Calculations on EtOH adsorbed on bare rutile SnO2(110) (adsorbed without dissociation, 0.78/nm²) with r2SCAN+rVV10 yield a Bader charge on the adsorbate (net, positive for electron loss) of 0.08 e and a shift in the local vacuum level above the surface upon adsorption of -0.74 eV.

Calculations on N adatom on the Ir(111) surface with an initial C areal density of 3.9 nm⁻² (supercell area of 1.03 nm²) with rev-vdW-DF2 (remark: the search may have missed a lower arrangement of the layer) yield a Bader charge on the adsorbate (net) of -0.70 e, a work function change upon adsorption, ΔΦ of 0.09 eV and a highest-frequency harmonic mode of the adsorbate of 585 cm⁻¹.

With r2SCAN+rVV10, we obtain for MoCl5 adsorbed on bare Ru(0001) (coverage 0.99 per nm², intact) a Bader charge on the adsorbate (net, positive for electron loss) of -1.02 e, an adsorption-induced work function change of 0.54 eV and an adsorbate magnetic moment, Hirshfeld spin analysis, magnitude of 1.30 μB.

Calculations on Al(CH3)Cl/Rh(211) with rev-vdW-DF2 (remark: some starts fell apart, so it may be short-lived) yield a Bader charge on the adsorbate (net) of 0.95 e, an adsorbate-induced work function change, one adsorbate per 1.07 nm² of -0.20 eV and a highest-frequency harmonic mode of the adsorbate of 3007 cm⁻¹.

Calculations on HfCp(NMe2)3 adsorbed on bare monoclinic ZrO2(-111) (coverage 0.75 per nm², intact) with r2SCAN+rVV10 yield a Bader charge on the adsorbate (net, positive for electron loss) of 0.09 e and a shift in the local vacuum level above the surface upon adsorption of -0.58 eV.

With rev-vdW-DF2, we obtain for Ni(cyclo[CCHCHCHCH])(NO) adsorbed on Al/Ni-terminated NiAl(110) a Bader charge on the adsorbate (net) of -2.33 e, an adsorbate-induced work function change, one adsorbate per 0.94 nm² of -0.43 eV and a highest-frequency harmonic mode of the adsorbate of 3146 cm⁻¹.

Calculations on Mo(CO)/Mo(321) with rev-vdW-DF2 yield a Bader charge on the adsorbate (net) of -1.25 e, an adsorbate-induced work function change, one adsorbate per 1.11 nm² of -0.05 eV and a highest-frequency harmonic mode of the adsorbate of 867 cm⁻¹.

Calculations on Ti(N(CH3)2)2(NH2) adsorbed on N/Ti-terminated TiN(100) with rev-vdW-DF2 yield a Bader charge on the adsorbate (net) of -0.15 e, an adsorbate-induced work function change, one adsorbate per 1.07 nm² of -0.50 eV and a highest-frequency harmonic mode of the adsorbate of 3422 cm⁻¹.

With r2SCAN+rVV10, we obtain for SiH3(NMe2) adsorbed on β-Si3N4(0001) with 6.0 NH2 and 6.0 NH per nm² (adsorbed without dissociation, 0.67/nm²) a Bader charge on the adsorbate (net, positive for electron loss) of 0.01 e and a shift in the local vacuum level above the surface upon adsorption of -0.05 eV.

Calculations on AlH(CH3)2 adsorbed on Al-terminated θ-CuAl2(001) precovered with 15.7 Al per nm² (supercell area of 1.46 nm²) with rev-vdW-DF2 yield a Bader charge on the adsorbate (net) of -0.23 e, a work function change upon adsorption, ΔΦ of 0.01 eV and a highest-frequency harmonic mode of the adsorbate of 2994 cm⁻¹.

Calculations on COH adsorbed on Al/Rh-terminated RhAl(110) with rev-vdW-DF2 yield a Bader charge on the adsorbate (net) of -0.30 e, an adsorbate-induced work function change, one adsorbate per 1.01 nm² of -0.41 eV and a highest-frequency harmonic mode of the adsorbate of 3494 cm⁻¹.

Calculations on di-sec-butylamine adsorbed on bare Cu(111) (coverage 0.67 per nm², intact) with r2SCAN+rVV10 yield a Bader charge on the adsorbate (net, positive for electron loss) of 0.04 e and an adsorption-induced work function change of -1.05 eV.